Calculations on AgZnCdTlS4 [Ama2] with HSE06 yield a formation enthalpy of -0.5 eV per atom.
Calculations on FePdNi [C2/m, no. 12] with PBEsol yield a compression modulus of 206 GPa.
With PBEsol, we obtain for LiAgB2S4 [I-4] (+3.38% shear strain between [110] and [001]) an E(ε) − E(0) of 2.565 meV/atom and a shear stress τ of 1.613 GPa.
Calculations on YS2 [P21/c, no. 14] with r²SCAN yield a shear sound speed (polycrystalline) of 3.372 km s⁻¹ and an elastic Debye temperature θD of 409.9 K.
With PET-OMat-S (machine-learned potential), we obtain for PtCo2PdNi4 [Pmmm, no. 47] (under uniaxial strain of +1% in the [100] direction) a V/N of 12 Å³/atom.
With GAM, we obtain for C3S8 [P-1, no. 2] a directional harmonic mean hole mass ⟨1/mh*⟩⁻¹ of 2.085 m₀.
Calculations on ordered InAs0.25Sb0.75 [I-42m, no. 121] with PBEsol yield a V/N of 33 Å³/atom.
Calculations on Zr4Ag3Pt5Sn4 [P-43m, no. 215] with PBEsol yield a V/N of 18 Å³/atom.
With LDA, we obtain for BaAuSeF [P4/nmm, no. 129] (remark: without LO-TO splitting) a highest Γ-point phonon frequency of 278 cm⁻¹.
With PET-OMat-S (machine-learned potential), we obtain for CoNiAl2 [P21/m] a compression modulus of 143 GPa.
With r²SCAN, we obtain for CuGaSiSe4 [Aem2] a V/N of 23 Å³/atom.
Calculations on ReRu2Sb [Fm-3m] (on the lattice of MnRu2Sb) with r²SCAN (remark: doubtful) yield a stiffness matrix element C11 of 287.6 GPa, a stiffness matrix element C12 of 316.3 GPa and a stiffness matrix element C44 of 156.9 GPa.